First-principles data

At the r²SCAN level, Na2AcAuO2 (P-3m1) shows a heat of formation of -1.84 eV atom⁻¹.
According to PBE, Rb3Au3P2 (R-3m) has a heat of formation of -0.51 eV atom⁻¹.